First-principles data

Compound  System  Theory  Remark  Theoretical mean energy of the majority-spin In p level in the gap (above the valence band edge) [eV]  Theoretical bottom of the majority-spin In p level in the gap (above the valence band edge) [eV]  Theoretical top of the majority-spin In p level in the gap (above the valence band edge) [eV]  Fractional occupation of the in-gap In p level in the majority spin channel [%]  Share on In of the majority-spin In p level in the gap [%]
3C-SiC (F-43m) containing 1.5×10²¹ cm⁻³ of substitutional In_C (3.12% of the C sublattice)  periodic charge-neutral doping, pristine r2SCAN lattice constants, SOC not included  LAK on r2SCAN geometries  not checked against measurements  1.59  1.24  1.87  100  32